| crystal | case | theory | remark | reacting Mo–S bond distance at the saddle point [Å] | reacting Mo–C bond distance at the saddle point [Å] |
|---|---|---|---|---|---|
| amorphous Al2O3 surface bearing 7.2 OH groups per nm² | reaction [C6H5S]* + Mo(CO)6 → [C6H5S]Mo(CO)5* + CO at a full inhibitor layer of benzenethiol (bound by PhSH + OH* → C6H5S* + H2O; 2.7 per nm²), less one molecule per cell,, 1.11 nm² cell | r2SCAN+rVV10 | one patch of a glass that a learned potential made; the slab has a lower form | 3.22 | 2.89 |